Calculated properties

Calculations on ordered CdTe₀.₇₅S₀.₂₅ (space group P4̄3m, cubic) with CHGNet 0.3.0+D3(BJ) (machine-learned potential) yield a shear modulus (Hill average) of 1.44 GPa, a Young's modulus (Hill average) of 4.27 GPa, an energy of mixing from CdTe and CdS in the F-43m structure of 11.28 meV/atom, a Poisson's ratio (Hill average) of 0.486, a longitudinal speed of sound in a polycrystal of 3.098 km/s and a transverse speed of sound in a polycrystal of 0.507 km/s.